Task: estimate the HSE06 on r2SCAN geometries result for an O atom (bonded to 3 In and 1 Zn at 1.95 to 2.56 Å) in amorphous In-Ga-Zn oxide (In:Ga:Zn = 10:1:1) (defect-free, quenched sample 7) (remark: such values missed their lab check; a learned potential made the glass).
Answer: nuclear quadrupole coupling constant C_Q of ¹⁷O 2.12 MHz

Task: estimate the r2SCAN+rVV10//rev-vdW-DF2 result for TaNI3(ads) → TaNI2(ads) + I(ads) on ε-TaN(10-11) (N termination) (remark: the same calculation in rev-vdW-DF2 missed its lab check; the saddle has no imaginary mode on a rigid slab).
Answer: Ea from the adsorbed reactant 0.00 eV

Task: estimate the r2SCAN with HSE06 band edges result for an interstitial Mn atom in ordered In0.125Al0.875N (Cm) (ordered alloy, Δμ_Mn = -1.12 eV relative to the elemental phase) (remark: a lower state may be missing; an unsure finite-size correction; not checked against measurements).
Answer: formation energy at the VBM for charge state +4 -0.45 eV and formation energy at the VBM for charge state +3 -0.19 eV

Task: estimate the HSE06 result for a missing oxygen atom near the interface of o-Hf0.5Zr0.5O2(100) on a-Al2O3 (d = 4.6 Å from interface 2 into the orthorhombic Hf0.5Zr0.5O2 layer, nearest neighbours 1 Hf, 2 Zr) (remark: one site in one model; this method missed its lab check).
Answer: vertical +1 → 0 transition level above the valence band maximum of orthorhombic Hf0.5Zr0.5O2 5.03 eV, E_relax after vertical transition (+1 → 0) 0.93 eV, vertical 0 → +1 transition level above the valence band maximum of orthorhombic Hf0.5Zr0.5O2 3.09 eV, E_relax after vertical transition (0 → +1) 1.01 eV and ΔQ (+1/0) 3.0 amu^½ Å

Q: What does PBEsol give for randomly placed S atoms on Ir sites in Ir (Fm-3m) (5.8 defects per 100 lattice sites) (remark: not fully relaxed)?
A: The shortest S–S distance is 2.92 Å, the smallest separation between any sulfur atom and its nearest iridium neighbour is 2.26 Å and the shortest Ir–Ir distance is 2.63 Å.

Task: estimate the PBEsol on r2SCAN geometries result for Cr_i diffusion in W2C (P-31m).
Answer: transition-state chromium magnetic moment 0 μ_B

Q: What does r2SCAN give for a Zn atom (bonded to 4 O at 1.92 to 2.01 Å) in amorphous oxide of In and Zn in the atomic ratio 1:5 (non-defective cell, melt-quench realization 3) (remark: such values missed their lab check; a learned potential made the glass; the sign means little, as η is near 1)?
A: The C_Q (e²qQ/h) of ⁶⁷Zn is 14.7 MHz and the quadrupolar asymmetry parameter ηQ is 0.99.

Task: estimate the r2SCAN result for a Zn atom (bonded to 5 O; to 3 O without the defect; 2.59 Å from the defect) at interstitial H (charge +1; as a hydroxyl; nearest metals Zn at 2.4 Å, Ga at 2.4 Å, Ga at 2.6 Å, Zn at 2.6 Å and Ga at 2.8 Å) in amorphous oxide of Ga and Zn in the atomic ratio 2:1 (remark: such values missed their lab check; a learned potential made the glass; includes a lasting rearrangement of the glass).
Answer: C_Q (e²qQ/h) of ⁶⁷Zn 27.6 MHz and quadrupolar asymmetry parameter ηQ 0.26

Task: estimate the r2SCAN+rVV10//rev-vdW-DF2 result for the dissociation of adsorbed MoBr4 into adsorbed MoBr3 and Br on Si-precovered Mo(110) (10.7 Si atoms per nm²) (cell cross-section 1.12 nm^2) (remark: the same calculation in rev-vdW-DF2 missed its lab check on clean surfaces' barriers; no saddle was found on the path; the top lies below the separated reactants or products).
Answer: E_max(proposed path) − E(adsorbed reactant) -0.01 eV and E_max of the proposed path vs. gas-phase reactant -2.59 eV

Task: estimate the r2SCAN+rVV10 result for the band of the rock of NH2 bonded to Hf (2 modes per cell) at the reacting site after the step N-H* + N-Hf(NH2)3* → (N)2Hf(NH2)2* + NH3 (earlier: HfCl4 binds at N-H and loses Cl as HCl, then NH3 replaces the grafted group's Cl with NH2, releasing HCl (three times)) on NH2/H-terminated AlN(10-10) (one NH2 on each surface Al, one H on each surface N) (supercell cross-section 0.9 nm²) (remark: the product may have lower forms; less sure, as it couples to atoms that were held).
Answer: share of the assigned vibration in the band 32 %

Q: What does DD-PBE0 on HSE06 geometries give for a defect pair of a C-on-O substitution and a Hf-on-Zr substitution in monoclinic ZrO2 (charge +1, spin 1/2, on the O site with 3 Zr at a mean 2.09 Å, about C1 symmetry, nucleus: C with 1 O at 1.44 Å, 1 Zr at 2.15 Å and 1 Hf at 2.22 Å, part of the defect and with the most spin)?
A: The ¹³C Fermi contact term a is 79.7 MHz, the dipolar ¹³C hyperfine coupling constant T (A∥ = a_iso + 2T) is 62.1 MHz and the site spin magnetisation (Voronoi-cell integration) is 0.699 electrons.

Task: estimate the r2SCAN+rVV10 on rescaled r2SCAN geometries result for O trapped at a vacancy of Si in NiSi (Pnma) (O next to 1 Si and 3 Ni) (remark: not checked against measurements).
Answer: binding energy Eb between the vacancy and the O interstitial (zero-point vibrations omitted, positive if binding is favourable) 1.14 eV and O–vacancy binding energy (relative to interstitial O, positive for attraction, with r2SCAN ZPE correction) 1.15 eV